Al3 Mo1 Sc4 in No. 139; r²SCAN (remark: doubtful: the average over energy may be far from the value at the Fermi level itself, and can even change the other way); DOS within ~0.4 eV of E<sub>F</sub>: 0.593 states/eV per atom
Ta3WMo4 in P4/mmm, neutral Ta vacancy (site 1 of 2), 32-atom cell; r²SCAN; mean outward NN displacement Δr around the defect: -0.034 Å; largest displacement of a host atom: 0.036 Å
Sc6GeS5 in C2/m, B substituting for S (site 3 of 3), 1 in 20; LDA (remark: doubtful: it includes the strain energy of another functional's geometry); substitution energy E<sub>sub</sub>: 3.3 eV
ZrPt2Se5Te in Cm, sheet, 3 layers; HSEsol (remark: doubtful); electron affinity: 4.4 eV
A15 Fe(001) slab, 7.2 Å film; HSE06; net magnetization: 3.0 μB per atom
ordered SnNi<sub>2</sub>Se<sub>0.5</sub>S<sub>2.5</sub> in No. 8; rev-vdW-DF2; DOS within ~0.4 eV of E<sub>F</sub>: 0.556 states/eV per atom
Au1 Ca1 Ga2 Pd1, (100)-cut slab, about 8 Å thick (on the ordered crystal's own axes); vdW-DF3-opt1; electron work function: 4.1 eV
ilmenite CdSnO<sub>3</sub> in No. 148; evGW@r²SCAN; theoretical maximum bandgap in the neighbourhood of the Fermi energy: 2.690 eV; theoretical occupied-unoccupied gap: 2.690 eV; vs measured: band gap = 3.07 eV (ilmenite)
VP in I41md; HSE06; theoretical electronic band gap: 0.0 eV
Ag1 Cu1 Sn8 in No. 21; revTPSS; DOS within ~0.4 eV of E<sub>F</sub>: 0.450 states/eV per atom
Al9 Mg1 Sc2 in No. 123, neutral magnesium on the scandium site, 48-atom cell; r²SCAN; DOS within ~0.4 eV of E<sub>F</sub>: 0.344 states/eV per atom
V2MoPd in P4/mmm, (110) surface, 4.3 Å film; vdW-DF3-opt2; DOS within ~0.2 eV of E<sub>F</sub>: 1.261 states/eV per atom